Relaxed structures from a DFT study of Cd on Ga's site at the As core of the 30° Shockley partial in GaAs (F-43m)

They can include metastable forms and reference structures, such as a clean host or a free molecule. Learned potentials proposed many of the starting structures, and made any amorphous part.

The defect in the dipole's cell (As288CdGa287, charge -1), relaxed in r2SCAN:
576
Lattice="21.4436 -19.6645 0.9696 20.3312 19.6645 -0.8532 0 0 16.0337" pbc="T T T"
As 12.493 9.411 -0.361
Ga 28.681 10.223 -0.28
As 17.197 6.139 -0.184
As 24.137 6.107 -0.151
Ga 19.517 6.944 -0.151
Ga 26.441 6.918 -0.204
As 19.487 9.396 -0.163
As 26.399 9.356 -0.206
Ga 14.828 10.217 -0.233
Ga 21.804 10.207 -0.156
As 14.853 12.677 -0.205
As 21.907 2.844 -0.072
Ga 17.264 3.689 -0.119
Ga 24.21 3.661 -0.097
As 21.797 12.662 -0.121
Ga 17.185 13.488 -0.131
Ga 24.109 13.474 -0.148
As 24.143 15.931 -0.074
Ga 22.02 0.394 0.045
As 17.253 15.943 -0.046
Ga 19.585 16.776 -0.019
As 12.979 -0.43 0.138
Ga 15.22 0.429 0.051
Ga 26.86 -2.855 0.237
Ga 12.973 -2.891 0.289
As 29.295 -6.933 0.401
Cd 10.729 -6.415 0.441
As 31.643 -3.583 0.395
Ga 31.623 -6.064 0.495
As 10.78 -3.853 0.478
As 8.256 -7.044 0.616
Ga 6.112 -2.905 0.72
Ga 34.001 -2.806 0.861
As 6.14 -0.424 0.859
Ga 3.904 0.441 0.966
As 41.227 -0.425 1.099
Ga 38.938 0.411 1.16
As 4.219 2.886 1.205
As 34.163 -0.365 1.278
Ga 6.577 3.698 1.269
As 6.635 6.154 1.37
Ga 34.49 3.749 1.504
As 34.527 6.188 1.533
Ga 8.981 6.935 1.557
Ga 11.328 10.258 1.617
As 11.427 2.819 1.683
As 32.19 2.996 1.675
As 13.688 6.136 1.721
Ga 29.91 7.011 1.673
As 29.895 9.447 1.69
As 9.569 -0.592 1.762
Ga 13.742 3.68 1.796
As 27.624 6.135 1.791
Ga 16.017 6.948 1.805
As 15.999 9.404 1.785
As 22.953 9.385 1.846
Ga 18.325 10.214 1.839
Ga 25.263 10.2 1.806
As 18.431 2.856 1.91
As 25.382 2.855 1.911
Ga 20.742 3.669 1.92
Ga 27.68 3.682 1.852
As 20.676 6.121 1.863
Ga 22.988 6.933 1.855
As 18.335 12.669 1.876
As 25.223 12.651 1.857
Ga 20.655 13.486 1.895
As 23.218 -0.42 2.048
As 30.043 -0.406 1.955
Ga 25.519 0.404 2.009
As 20.712 15.942 1.978
Ga 23.031 16.771 1.958
As 16.276 -0.417 2.111
Ga 11.761 0.402 2.071
Ga 18.572 0.406 2.069
As 18.732 -16.79 2.208
Ga 21.043 -15.958 2.176
As 21.043 -3.686 2.19
Ga 16.401 -2.875 2.218
Ga 23.354 -2.871 2.192
As 21.108 -13.503 2.25
Ga 16.497 -12.667 2.311
Ga 23.427 -12.683 2.261
As 16.501 -10.218 2.333
As 23.451 -10.227 2.289
Ga 18.809 -9.405 2.29
Ga 25.774 -9.411 2.332
As 18.793 -6.953 2.272
As 25.769 -6.955 2.306
Ga 21.102 -6.139 2.256
As 14.114 -3.709 2.3
As 28.052 -3.676 2.284
Ga 30.373 -2.818 2.32
Ga 14.162 -6.17 2.378
Ga 28.093 -6.132 2.378
Ga 9.576 -2.993 2.384
Ga 32.171 0.657 2.376
As 30.449 -10.253 2.484
Ga 11.895 -9.436 2.5
As 32.792 -6.931 2.535
As 11.92 -7.03 2.604
Ga 7.19 -6.213 2.621
As 7.265 -3.76 2.667
Ga 7.492 0.431 2.743
Ga 35.134 -6.148 2.757
As 35.191 -3.691 2.843
Ga 37.548 -2.89 2.937
As 2.835 -0.426 2.976
Ga 0.553 0.419 3.036
As 37.792 -0.438 3.146
Ga 35.51 0.366 3.243
As 7.79 2.842 3.263
As 35.618 2.853 3.458
Ga 10.167 3.592 3.608
As 10.162 6.078 3.595
Ga 33.389 6.969 3.572
As 12.493 9.409 3.649
Ga 31.084 3.849 3.69
As 31.052 6.261 3.679
Ga 12.491 6.935 3.699
Ga 28.741 10.231 3.714
As 14.924 2.853 3.843
As 28.842 2.861 3.843
As 17.187 6.125 3.826
Ga 26.466 6.952 3.8
As 19.485 9.392 3.846
As 26.433 9.402 3.798
Ga 14.825 10.222 3.777
As 14.844 12.684 3.807
As 21.917 2.854 3.934
Ga 17.25 3.67 3.893
Ga 24.22 3.672 3.909
As 24.16 6.125 3.855
Ga 19.509 6.937 3.859
Ga 21.802 10.208 3.854
As 21.797 12.665 3.894
Ga 17.176 13.488 3.883
Ga 24.106 13.485 3.87
As 24.184 15.945 3.932
Ga 22.06 0.403 4.042
Ga 28.913 0.383 3.98
As 17.235 15.943 3.974
Ga 19.565 16.773 3.995
As 19.767 -0.418 4.064
As 26.627 -0.421 4.057
Ga 15.051 0.406 4.084
As 22.185 -16.784 4.173
Ga 17.579 -15.964 4.23
Ga 24.514 -15.952 4.185
As 17.581 -3.693 4.217
As 24.531 -3.691 4.22
Ga 19.878 -2.87 4.186
As 12.729 -0.439 4.193
As 17.642 -13.506 4.297
As 24.585 -13.496 4.269
Ga 19.951 -12.684 4.263
Ga 26.916 -12.68 4.334
As 19.968 -10.228 4.29
Ga 22.282 -9.41 4.289
As 22.27 -6.956 4.27
Ga 17.653 -6.146 4.291
Ga 24.588 -6.143 4.294
Ga 12.937 -2.894 4.292
Ga 26.848 -2.864 4.253
As 26.951 -10.219 4.351
Ga 15.352 -9.413 4.355
As 15.362 -6.965 4.352
As 29.299 -6.93 4.408
As 31.66 -3.581 4.399
As 13.065 -10.274 4.453
Ga 29.285 -9.403 4.46
Ga 10.69 -6.154 4.503
Ga 31.629 -6.063 4.5
As 10.633 -3.666 4.492
As 8.384 -6.987 4.6
Ga 6.181 -2.906 4.711
As 6.419 -0.437 4.814
Ga 34.041 -2.844 4.853
Ga 4.095 0.415 4.938
Ga 32.257 0.65 4.86
As 41.155 -0.426 5.129
Ga 38.868 0.413 5.202
As 4.249 2.874 5.203
As 34.381 -0.432 5.273
Ga 6.595 3.683 5.264
As 6.645 6.144 5.368
Ga 34.517 3.74 5.489
As 32.229 2.974 5.638
As 34.545 6.175 5.551
Ga 8.986 6.934 5.559
Ga 11.326 10.26 5.625
As 11.382 2.785 5.712
As 13.674 6.114 5.734
Ga 29.907 7.01 5.71
As 29.892 9.445 5.714
Ga 13.72 3.648 5.813
Ga 27.672 3.687 5.829
As 27.619 6.141 5.799
Ga 16.006 6.935 5.814
As 15.994 9.394 5.791
Ga 18.321 10.207 5.847
Ga 25.272 10.199 5.814
As 30.244 -0.35 5.949
As 18.437 2.856 5.915
As 25.376 2.857 5.92
Ga 20.747 3.67 5.927
As 20.681 6.123 5.869
Ga 22.994 6.935 5.859
As 22.96 9.387 5.852
As 25.255 12.648 5.852
As 18.334 12.663 5.883
Ga 20.652 13.485 5.904
Ga 18.59 0.405 6.04
Ga 25.482 0.404 6.048
As 20.718 15.942 5.976
Ga 23.038 16.779 5.951
As 16.3 -0.424 6.058
As 23.193 -0.421 6.075
As 18.718 -16.789 6.22
Ga 21.034 -15.957 6.187
As 21.043 -3.687 6.205
Ga 16.408 -2.879 6.208
Ga 23.352 -2.871 6.205
As 21.105 -13.502 6.26
Ga 16.509 -12.67 6.319
Ga 23.423 -12.676 6.271
As 16.512 -10.222 6.348
As 23.453 -10.221 6.297
Ga 18.818 -9.408 6.304
Ga 25.778 -9.404 6.343
As 18.808 -6.955 6.295
As 25.78 -6.945 6.313
Ga 14.166 -6.17 6.342
Ga 21.112 -6.14 6.273
As 14.118 -3.714 6.282
As 28.076 -3.657 6.289
Ga 30.402 -2.782 6.319
Ga 11.624 0.379 6.268
Ga 11.884 -9.448 6.44
Ga 28.106 -6.118 6.384
As 30.45 -10.254 6.49
As 11.869 -7.008 6.453
As 32.787 -6.93 6.546
Ga 7.233 -6.217 6.63
Ga 9.53 -3.014 6.617
As 7.228 -3.774 6.713
Ga 35.127 -6.145 6.777
As 35.175 -3.687 6.879
As 2.873 -0.417 6.915
Ga 7.352 0.432 6.945
Ga 37.529 -2.88 6.958
Ga 0.584 0.42 6.992
As 37.711 -0.423 7.202
As 9.516 -0.619 7.255
Ga 35.415 0.435 7.334
As 7.757 2.854 7.288
As 35.607 2.887 7.481
Ga 10.147 3.603 7.63
As 10.153 6.084 7.605
Ga 33.378 6.988 7.566
Ga 31.088 3.731 7.676
As 31.072 6.182 7.678
Ga 12.486 6.935 7.707
As 12.491 9.409 7.656
Ga 28.729 10.227 7.733
As 28.815 2.887 7.84
As 17.194 6.132 7.833
Ga 26.46 6.94 7.813
As 26.428 9.39 7.81
Ga 14.826 10.216 7.784
As 14.848 12.676 7.812
Ga 29.001 0.444 7.913
As 14.945 2.85 7.85
As 21.913 2.852 7.945
Ga 17.258 3.68 7.898
Ga 24.218 3.672 7.919
As 24.152 6.124 7.866
Ga 19.515 6.941 7.866
As 19.487 9.394 7.854
Ga 21.805 10.207 7.861
As 21.803 12.662 7.896
Ga 17.178 13.487 7.886
Ga 24.118 13.475 7.869
As 24.14 15.931 7.943
As 26.701 -0.407 8.033
As 17.252 15.942 7.972
Ga 19.584 16.777 7.998
As 19.723 -0.417 8.081
Ga 15.211 0.409 8.069
Ga 22.024 0.399 8.062
As 22.194 -16.784 8.173
Ga 17.583 -15.963 8.247
Ga 24.523 -15.955 8.183
As 17.562 -3.687 8.228
As 24.544 -3.682 8.226
Ga 19.865 -2.869 8.194
As 12.967 -0.461 8.158
As 17.646 -13.507 8.309
As 24.588 -13.499 8.269
Ga 19.954 -12.685 8.275
Ga 26.921 -12.691 8.335
As 19.977 -10.23 8.3
Ga 22.29 -9.409 8.299
As 15.322 -6.962 8.348
As 22.288 -6.954 8.279
Ga 17.626 -6.142 8.288
Ga 24.601 -6.136 8.302
Ga 12.987 -2.927 8.304
Ga 26.862 -2.854 8.254
As 13.034 -10.229 8.444
As 26.951 -10.227 8.358
Ga 15.342 -9.415 8.358
As 29.294 -6.933 8.418
As 31.643 -3.583 8.412
Ga 29.283 -9.407 8.467
Ga 10.736 -6.313 8.482
Ga 31.622 -6.064 8.512
As 10.756 -3.901 8.493
As 8.392 -7.004 8.617
Ga 6.107 -2.906 8.738
Ga 34 -2.807 8.879
As 6.143 -0.428 8.876
Ga 3.906 0.441 8.984
As 41.226 -0.424 9.116
Ga 38.937 0.41 9.177
As 4.221 2.885 9.222
As 34.163 -0.366 9.297
Ga 6.583 3.687 9.286
As 6.636 6.146 9.386
Ga 34.495 3.735 9.518
As 34.537 6.17 9.543
Ga 8.981 6.933 9.573
Ga 11.326 10.257 9.634
As 11.425 2.807 9.699
As 32.191 2.995 9.693
As 13.686 6.131 9.737
Ga 29.913 7.001 9.691
As 29.895 9.439 9.715
As 9.583 -0.626 9.782
Ga 13.74 3.673 9.813
As 27.624 6.138 9.809
Ga 16.015 6.945 9.821
As 15.997 9.401 9.801
Ga 25.274 10.203 9.825
As 18.431 2.856 9.926
As 25.383 2.858 9.927
Ga 20.744 3.671 9.937
Ga 27.681 3.683 9.868
As 20.679 6.123 9.879
Ga 22.993 6.937 9.871
As 22.961 9.39 9.861
Ga 18.323 10.212 9.855
As 18.33 12.668 9.889
As 25.262 12.654 9.855
Ga 20.649 13.486 9.906
As 30.043 -0.407 9.972
Ga 25.52 0.405 10.026
As 20.711 15.942 9.994
Ga 23.03 16.773 9.977
As 16.275 -0.418 10.13
As 23.22 -0.418 10.064
Ga 11.765 0.391 10.094
Ga 18.572 0.406 10.086
As 18.732 -16.791 10.227
Ga 21.043 -15.959 10.194
As 21.046 -3.685 10.207
Ga 16.407 -2.873 10.234
Ga 23.356 -2.869 10.208
As 21.109 -13.504 10.269
Ga 16.504 -12.674 10.325
Ga 23.428 -12.684 10.279
As 16.511 -10.225 10.347
As 23.452 -10.228 10.307
Ga 18.817 -9.409 10.304
As 18.81 -6.956 10.28
As 25.771 -6.954 10.325
Ga 21.114 -6.138 10.269
As 14.116 -3.708 10.325
As 28.053 -3.676 10.302
Ga 30.373 -2.818 10.338
Ga 25.775 -9.411 10.35
Ga 14.163 -6.164 10.364
Ga 28.094 -6.132 10.396
Ga 9.565 -3.017 10.432
Ga 32.17 0.656 10.394
As 30.448 -10.255 10.5
Ga 11.885 -9.445 10.481
As 11.868 -7.004 10.486
As 32.791 -6.932 10.552
Ga 7.241 -6.205 10.646
As 7.254 -3.757 10.69
Ga 35.132 -6.149 10.775
Ga 7.496 0.411 10.765
As 35.19 -3.692 10.86
Ga 37.547 -2.89 10.954
As 2.834 -0.425 10.992
Ga 0.551 0.419 11.053
As 37.791 -0.438 11.163
Ga 35.509 0.366 11.262
As 7.796 2.829 11.278
As 35.618 2.853 11.479
Ga 10.17 3.59 11.625
As 10.162 6.076 11.609
Ga 33.391 6.967 11.563
Ga 31.084 3.851 11.708
As 31.053 6.263 11.699
Ga 12.491 6.934 11.715
As 12.493 9.409 11.665
Ga 28.744 10.232 11.745
As 17.187 6.125 11.842
Ga 26.467 6.953 11.82
As 26.435 9.403 11.819
Ga 14.825 10.222 11.793
As 14.844 12.684 11.823
As 14.925 2.853 11.861
As 28.842 2.862 11.859
Ga 17.25 3.67 11.91
Ga 24.22 3.673 11.926
As 24.16 6.126 11.872
Ga 19.509 6.937 11.875
As 19.485 9.392 11.86
Ga 21.803 10.208 11.867
As 21.797 12.665 11.895
Ga 17.176 13.488 11.899
Ga 24.107 13.484 11.866
As 24.184 15.945 11.947
Ga 28.913 0.383 11.997
As 21.918 2.854 11.95
As 17.235 15.944 11.991
Ga 19.564 16.774 12.012
As 19.767 -0.417 12.08
As 26.627 -0.421 12.074
Ga 15.052 0.407 12.105
Ga 22.06 0.404 12.059
As 22.186 -16.783 12.191
Ga 17.579 -15.964 12.248
Ga 24.514 -15.953 12.202
As 17.581 -3.691 12.235
As 24.531 -3.69 12.237
Ga 19.878 -2.869 12.201
As 12.73 -0.438 12.217
As 17.641 -13.506 12.316
As 24.585 -13.497 12.286
Ga 19.95 -12.684 12.281
Ga 26.916 -12.681 12.348
As 19.968 -10.227 12.309
Ga 22.282 -9.41 12.307
As 15.368 -6.967 12.334
As 22.269 -6.955 12.289
Ga 17.656 -6.145 12.281
Ga 24.587 -6.143 12.313
Ga 12.938 -2.893 12.323
Ga 26.848 -2.864 12.27
As 13.068 -10.276 12.433
As 26.951 -10.22 12.368
Ga 15.355 -9.415 12.361
As 29.299 -6.93 12.426
As 31.66 -3.581 12.417
Ga 29.284 -9.403 12.477
Ga 10.694 -6.156 12.478
Ga 31.628 -6.063 12.518
As 10.637 -3.668 12.524
As 8.39 -6.986 12.637
Ga 6.18 -2.907 12.75
As 6.417 -0.437 12.837
Ga 34.041 -2.843 12.871
Ga 32.257 0.652 12.878
Ga 4.093 0.415 12.954
As 41.154 -0.426 13.145
Ga 38.867 0.415 13.219
As 4.249 2.874 13.22
As 34.38 -0.431 13.292
Ga 6.595 3.684 13.277
As 6.646 6.145 13.381
Ga 34.512 3.754 13.504
As 34.535 6.192 13.563
Ga 8.987 6.934 13.574
Ga 11.327 10.26 13.641
As 11.385 2.795 13.728
As 32.229 2.976 13.656
As 13.676 6.118 13.75
Ga 29.905 7.024 13.73
As 29.895 9.458 13.743
Ga 13.723 3.655 13.83
Ga 27.672 3.688 13.845
As 27.619 6.141 13.818
Ga 16.008 6.938 13.83
As 15.995 9.397 13.807
Ga 25.263 10.197 13.834
As 18.437 2.857 13.932
As 25.376 2.856 13.937
Ga 20.747 3.669 13.943
As 20.678 6.121 13.885
Ga 22.99 6.933 13.875
As 22.953 9.384 13.867
Ga 18.323 10.208 13.862
As 25.221 12.647 13.851
As 18.337 12.664 13.896
Ga 20.657 13.485 13.914
As 30.243 -0.349 13.966
As 20.719 15.942 13.991
Ga 23.038 16.777 13.969
As 16.302 -0.421 14.077
As 23.192 -0.423 14.092
Ga 18.591 0.406 14.057
Ga 25.482 0.403 14.064
As 18.717 -16.787 14.238
Ga 21.033 -15.955 14.205
As 21.04 -3.687 14.222
Ga 16.402 -2.877 14.226
Ga 23.349 -2.872 14.221
As 21.103 -13.5 14.278
Ga 16.503 -12.664 14.335
Ga 23.422 -12.676 14.288
As 23.451 -10.22 14.315
Ga 18.81 -9.403 14.318
As 11.945 -7.043 14.326
As 18.79 -6.951 14.306
As 25.777 -6.945 14.331
Ga 14.186 -6.173 14.324
Ga 21.099 -6.14 14.287
As 14.117 -3.712 14.308
As 28.075 -3.657 14.306
Ga 30.401 -2.781 14.336
Ga 11.622 0.394 14.292
As 16.503 -10.216 14.365
Ga 11.9 -9.448 14.421
Ga 25.776 -9.404 14.36
Ga 28.105 -6.118 14.401
As 30.45 -10.255 14.506
As 32.789 -6.93 14.563
Ga 7.193 -6.226 14.664
As 7.241 -3.777 14.738
Ga 9.545 -2.99 14.667
Ga 35.129 -6.145 14.794
As 35.176 -3.687 14.896
As 2.872 -0.418 14.93
Ga 37.528 -2.878 14.975
Ga 0.584 0.42 15.008
Ga 7.344 0.453 14.966
As 37.709 -0.419 15.219
As 9.506 -0.584 15.27
As 7.752 2.87 15.307
Ga 35.414 0.443 15.351
As 35.602 2.899 15.498
Ga 10.147 3.608 15.647
As 10.154 6.088 15.622
Ga 33.372 7.011 15.585
Ga 31.086 3.737 15.693
As 31.071 6.187 15.696
Ga 12.487 6.938 15.724
Ga 29 0.445 15.93
As 14.953 2.866 15.867
As 28.814 2.888 15.857
As 19.72 -0.42 16.098
As 26.7 -0.408 16.05
As 22.194 -16.784 16.189
Ga 24.522 -15.954 16.2
As 17.558 -3.688 16.245
As 24.541 -3.683 16.243
Ga 19.86 -2.872 16.212
Ga 17.58 -15.957 16.264
As 17.639 -13.501 16.326
As 24.588 -13.498 16.285
Ga 19.949 -12.681 16.292
Ga 26.921 -12.69 16.35
As 19.969 -10.225 16.318
Ga 22.284 -9.408 16.316
As 22.276 -6.953 16.296
Ga 17.607 -6.144 16.308
Ga 24.593 -6.137 16.319
As 26.951 -10.226 16.374
Ga 15.329 -9.405 16.376
As 15.303 -6.955 16.367
As 13.02 -10.208 16.463
Ga 29.284 -9.407 16.484
